DFT results

| Formula | Space group | System | Functional | Near-Fermi-level density of states (DOS, window half-width ≈ 0.4 eV) [states/eV per atom] |
|---|---|---|---|---|
| B11 TiAg | P4/nmm | - | hybrid DFT (HSE06) | 0.317 |
| ScCoC2 | P4/nmm | - | hybrid DFT (HSE06) | 0.121 |
| V | Im-3m | Na substituting for V, 1 in 32 | DFT (r2SCAN) | 1.487 |
| cubic Ag7Cu5Ti4 | #215 | - | r2SCAN-L | 0.784 |